Simulation summary

Within DFT-HSE06, CdAuLaGe2 in #119 (remark: doubtful: it includes the strain energy of another functional's geometry) is found to have an energy of formation of -0.5 eV per atom. Within PET-OMAD-S (machine-learned potential), AlInB2N4 in #6 is found to have an energy of formation of -0.7 eV per atom.